Compound & Symmetry & Case & Functional & Remark & Surface energy [J m⁻²] & expt. \\
\hline
Hg$_2$SSe$_2$TeZn$_2$ (11$\bar{2}$0) & R3m & t$_{film}$ = 6.4 Å & PBE & - & 0.13 & - \\
BeS$_2$SeZn$_2$ (010) & Imm2 & t$_{film}$ = 11.1 Å & r²SCAN & - & 0.57 & - \\
CuYOS & R3m & (11-20) surface, 11.4 Å film & WC & doubtful: it includes the strain energy of another functional's geometry & 0.96 & - \\
wurtzite ZnTe & P63mc & (10-10) surface, 11.3 Å film & PBE & - & 0.21 & ZnTe (F-43m): surface energy 0.56 J/m² ((110) face, fracture energy, fracture experiments) \\
rh-In$_2$O$_3$ (0001) & - & t$_{film}$ = 9.7 Å & PBE+D3 & - & 1.33 & - \\
Pb$_2$SSe (11$\bar{2}$0) & R$\bar{3}$m & t$_{film}$ = 8.6 Å & LAK & doubtful: it includes the strain energy of another functional's geometry & 0.25 & - \\
Pd (111) & Fm$\bar{3}$m & t$_{film}$ = 9.1 Å & PBE & - & 1.35 & Pd (fcc, Fm-3m): mean surface energy 2.1 J/m² \\
N$_2$TiZr (11$\bar{2}$0) & R$\bar{3}$m & t$_{film}$ = 4.7 Å & PBE & - & 2.63 & - \\
AlInN$_4$Sc$_2$ (010) & C2/m & t$_{film}$ = 4.8 Å & PET-MAD-S 1.6 (machine-learned potential) & - & 2.69 & - \\
MnP-type NiSi & Pnma & (100) surface, 7.6 Å film & AM05 & doubtful: it includes the strain energy of another functional's geometry & 2.57 & - \\
In$_5$P$_4$Sb (100) & I$\bar{4}$m2 & t$_{film}$ = 6.4 Å & optB88-vdW & doubtful: it includes the strain energy of another functional's geometry & 0.68 & - \\
brookite (O$_2$Ti) & - & (010) face, t$_{film}$ = 13.9 Å & Buckingham (force field) & - & 2.18 & O2Ti (brookite, Pbca): mean surface energy 1 J/m² (calorimetry) \\
O$_4$SiSn (110) & C222$_1$ & t$_{film}$ = 15.3 Å & PBEsol & - & 0.51 & - \\
MnP-type PdSi (001) & Pnma & t$_{film}$ = 9.2 Å & PET-OMat-S (machine-learned potential) & - & 1.35 & - \\
C$_2$MoSi (11$\bar{2}$0) & P6$_3$mc & t$_{film}$ = 7.8 Å & r²SCAN & - & 1.96 & - \\
GeSiTi (001) & C2/c & t$_{film}$ = 4.4 Å & PBEsol & doubtful: it includes the strain energy of another functional's geometry & 1.77 & - \\
Ag$_3$Au (0001) & P6$_3$/mmc & t$_{film}$ = 7.2 Å & PW91 & doubtful: it includes the strain energy of another functional's geometry & 0.90 & - \\
bcc Fe (111) & - & t$_{film}$ = 14.6 Å & PET-OMat-S (machine-learned potential) & - & 2.76 & Fe (Im-3m): mean surface energy 2.1 J/m² (generally measured just below the melting point) \\
Al$_4$Ni$_3$ (001) & C2/m & t$_{film}$ = 9.1 Å & PET-OMAD-S (machine-learned potential) & - & 1.61 & - \\
GeMgMn (100) & P4/nmm & t$_{film}$ = 7.8 Å & PBE & - & 1.30 & - \\
O$_3$TlV (010) & Pbcm & t$_{film}$ = 21.9 Å & PBEsol & - & 0.23 & - \\
Al2Cu & P-3m1 & (10-10) surface, 7.4 Å film & r²SCAN & doubtful: it includes the strain energy of another functional's geometry & 1.11 & - \\
L10 NiZn (110) & P4/mmm & t$_{film}$ = 5.8 Å & LDA & - & 2.11 & - \\
HgSTeZn (11$\bar{2}$0) & P3m1 & t$_{film}$ = 6.5 Å & PBE & - & 0.16 & - \\
HfSi$_2$ (100) & Fddd & t$_{film}$ = 3.8 Å & PBE & - & 1.80 & - \\
CaAl2PbSi & P3m1 & (11-20) surface, 4.3 Å film & PET-OMat-S (machine-learned potential) & - & 0.56 & - \\
C$_4$Si$_3$Sn (11$\bar{2}$0) & R3m & t$_{film}$ = 6.4 Å & PBE & - & 2.07 & - \\
O$_6$Pb$_2$TiZr (010) & Amm2 & t$_{film}$ = 16.1 Å & MACE-MPA-0+D3(BJ) (machine-learned potential) & - & 0.99 & - \\
NiPdSi$_2$ (010) & Pmc2$_1$ & t$_{film}$ = 17.5 Å & PET-OMat-S (machine-learned potential) & - & 1.52 & - \\
As$_4$Ga$_5$Sb (11$\bar{2}$0) & R3m & t$_{film}$ = 8.1 Å & WC & doubtful: it includes the strain energy of another functional's geometry & 0.61 & - \\
AsGaNiPd (010) & Pmn2$_1$ & t$_{film}$ = 16.9 Å & PET-MAD-S 1.6 (machine-learned potential) & - & 1.30 & - \\
AlAsIn$_2$Sb$_2$ (11$\bar{2}$0) & P3m1 & t$_{film}$ = 11.1 Å & PBEsol & - & 0.49 & - \\